Formula & Symmetry & Method & Modulus of rigidity [GPa] & Modulus of elasticity in tension [GPa] \\
\hline
Ti$_{4}$ZrC$_{5}$ & I4/m, No. 87 & DFT-r2SCAN & 180 & 435 \\
half-Heusler LuPtBi & F-43m & r²SCAN+rVV10 & 48 & 126 \\